Simulation summary

## Sn8Sb4Te3 (C2/m)
r2SCAN+rVV10 results
volume: 31.3 Å³/atom

## Tl2MgBr8 (C2/c)
r2SCAN+rVV10 results
field gradient Vzz (Tl): -15.9 ×10²¹ V/m²
field gradient's asymmetry (Tl): 0.91
field gradient Vzz (Mg): -0.31 ×10²¹ V/m²
field gradient's asymmetry (Mg): 0.24
quadrupole coupling size (Mg): 1.48 MHz
highest NQR line (Mg): 0.440 MHz